First-principles data

At the r²SCAN level, Cd<sub>2</sub>SrP<sub>2</sub> in No. 164 shows a volume per atom of 24.1 Å³/atom.
At the HSE level, BiScLu<sub>2</sub>O<sub>6</sub> in No. 146 shows a m<sub>e</sub>* of 1.65 mₑ.
According to GGA-PBEsol, TiMoSiGe<sub>3</sub> in No. 5 (-1.5% biaxial strain parallel to (010)) has a density of states within about 0.2 eV of the Fermi energy of 0.437 states/eV per atom and an average of the two in-plane principal stresses (tension taken as positive) of -5.814 GPa.
At the TASK level, rhombohedral aluminum carbide (-1.5% [1-100] uniaxial strain) shows a calculated band gap of 1.82 eV. Experimentally, unstrained Al4C3 (R-3m) has a band gap of 3.0 eV (approximate value).
According to HSE, Sc3AlO6 in P-3m1 has a volume per atom of 11.6 Å³/atom.
At the r²SCAN level, TiYF<sub>6</sub> in No. 225 shows a spin polarization around the Fermi energy of 100 % and a maximum atom-resolved spin moment of 0.780 μ_B.
At the MACE-MPA-0 (machine-learned potential) level, Pd<sub>9</sub>AlMn<sub>2</sub> in No. 164 shows a transverse elastic wave velocity in the polycrystal of 2.329 km s⁻¹ and a Debye temperature from elastic constants of 313.7 K.
According to r²SCAN, AlCuAu in No. 40 has a lattice parameter along the a axis of 4.494 angstrom, a b-axis lattice constant of 4.626 angstrom, a unit-cell parameter c of 8.281 angstrom, a volumetric mass density of 11.09 g/cm³ and a mean nearest-neighbor separation of 2.631 angstrom.